Simulation summary

Cs4HClBr2 (space group P2/m)
functional: PET-OMAD-S (machine-learned potential)
formation energy per atom: -1.49 eV per atom

IrPtNiGa (space group P4/nmm)
functional: HSE06
net spin moment: 0.40 μ_B/atom

Ca2AgPt3 (space group R-3m)
functional: r2SCAN
density: 11.12 g/cm3
mean nearest-neighbour (NN) spacing: 2.879 Å
unit-cell parameter a: 5.485 Å
unit-cell edge length c: 13.30 Å
⟨dNN⟩ (Ag site, 6-fold coordination): 2.724 Å

Ti (titanium) (space group P6/mmm)
functional: PBEsol
average Fermi velocity: 2.284 10⁵ m/s

Zr4MoGa (space group P4/mcc)
functional: MACE-MPA-0 (machine-learned potential)
incompressibility: 102 GPa

Zr3Ga3Al2 (space group Pmmm)
functional: r2SCAN
Debye temperature from elastic wave velocities: 419.5 K

Sr2Pd3ZnGe4 (space group P-4m2), -1% uniaxial deformation along [001]
functional: BEEF-vdW
density of states within about 0.2 eV of the Fermi energy: 0.443 states/eV per atom

CdZn4Se3Te2 (space group Cm)
functional: HSE06
computed minimum direct band gap: 1.649 eV

CoPt2Cu2 (space group P-3m1), -2.4% uniaxial deformation along [0001]
functional: PET-OMat-S (machine-learned potential)
strain-induced change in total energy: 6.383 meV/atom
tension-positive uniaxial stress: -6.358 GPa

BaBi2S6 (space group P-31m)
functional: LDA
computed Eg: 0.16 eV

BaVSbO6 (space group P312), at the lattice parameters of BaTaSbO6
functional: WC
computed minimum direct band gap: 1.409 eV

LiBSe2 (space group I-42d)
functional: PBEsol
lowest zone-centre optic mode frequency (negative when imaginary): 84.65 cm⁻¹
absorption edge at α = 10 μm⁻¹: 3.706 eV
reflectivity at 589 nm: 22.94 %
optical constant n at 589 nm: 2.839
extinction coefficient at 589 nm: 0.000
optical constant n at 193 nm: 2.292

Hf2Pt6B (space group Fm-3m)
functional: GAM
volume: 15.8 Å³ per atom

PuTl3 (space group Pm-3m), (111) biaxial strain, ε = +4.5%
functional: CHGNet 0.3.0 (machine-learned potential)
volume: 29.4 Å³ per atom

C18H12F4 (space group P-1)
functional: r2SCAN+rVV10
remark: doubtful
orientationally averaged effective hole mass (harmonic average): 0.546 m_e

AlB2-type TaB2 (space group P6/mmm)
functional: r2SCAN
elastic constant C33: 460.6 GPa
elastic constant C44: 210.3 GPa
Hill-averaged Poisson ratio: 0.236
longitudinal sound speed in the polycrystalline material: 6.916 km s⁻¹
speed of sound (shear waves, polycrystal): 4.066 km s⁻¹
Debye temperature from elastic wave velocities: 641.7 K
experimental value: Debye temperature 545 K

Ti3Co3GeSi2 (space group P-6), +3% uniaxial deformation along [0001]
functional: WC
computed Eg: 0.00 eV

V4W (space group I4/m)
functional: GAM
volume: 14.0 Å³ per atom

AuNa2AsS4 (space group Pmn2_1)
functional: HSE06
computed minimum direct band gap: 1.985 eV

Pt2In (space group P6_3/mmc), at a pressure of 15 GPa
functional: PBEsol
density of states within about 0.2 eV of the Fermi energy: 0.285 states/eV per atom

LaSH (space group P-6m2), at a pressure of 12 GPa
functional: HSE06
computed Eg: 2.78 eV

HfZrNb2Ga2 (space group P4/mmm)
functional: PBEsol
density of states within about 0.4 eV of the Fermi energy: 0.751 states/eV per atom

Rh (space group Fm-3m), +2% uniaxial strain along [110], other dimensions held
functional: GFN1-xTB (tight binding)
strain-induced change in total energy: 6.198 meV/atom
tension-positive uniaxial stress: 5.296 GPa

ZrIrSn (space group P-62m)
functional: PBEsol
computed Eg: 0.00 eV

Ag2HgSnSTe3 (space group Cm), -1.6% biaxial strain in the (010) plane
functional: GW (G0W0@r2SCAN)
remark: doubtful
computed minimum direct band gap: 0.336 eV

RuNi2AlC (space group P4/mmm)
functional: PBEsol+DMFT
largest long-lived d-shell local moment in the paramagnetic state: 0.097 μ_B
largest instantaneous d-shell magnetic moment: 1.482 μ_B
quasiparticle mass enhancement: 1.210

Ba2Mg6In (space group P-3m1)
functional: HSE06
density of states within about 0.2 eV of the Fermi energy: 0.494 states/eV per atom
elastic constant C11: 35.67 GPa
elastic constant C12: 20.50 GPa
elastic constant C13: 23.66 GPa
elastic constant C33: 31.91 GPa
elastic constant C44: 12.43 GPa

La4Zn2Mg (space group R-3m), at the lattice parameters of La4Zn2Al
functional: r2SCAN
density of states within about 0.2 eV of the Fermi energy: 1.062 states/eV per atom

C20H12As4S4 (space group C2/c)
functional: rVV10
orientationally averaged effective hole mass (harmonic average): 3.575 m_e
GH: 4.61 GPa
E_Hill: 12.20 GPa
Hill-averaged Poisson ratio: 0.322

Mg2MnPN4 (space group Fmm2)
functional: MACE-MPA-0 (machine-learned potential)
incompressibility: 157 GPa

SmNiSi (space group I41md)
functional: MACE-MPA-0 (machine-learned potential)
GH: 33.90 GPa
E_Hill: 90.82 GPa
elastic constant C11: 128.1 GPa
elastic constant C12: 66.66 GPa
elastic constant C13: 80.08 GPa
elastic constant C33: 142.6 GPa

RbTiBr3 (space group P6_3/mmc), (11-20) biaxial strain, ε = -2.4%
functional: PBEsol
net spin moment: 0.27 μ_B/atom